{"compound": "clean MgO(100)", "system": "surface Mg atom (bonded to 5 O, and to N of the adsorbate; level with the adsorbate-free surface's top heavy atom) beside intact adsorbed aniline, coverage 0.71 × 10¹⁴ cm⁻²", "method": "HSE06 ΔSCF on r2SCAN+rVV10 geometries", "core-level Mg 2p3/2 binding-energy shift (relative to the substrate's own line) [eV]": 0.44}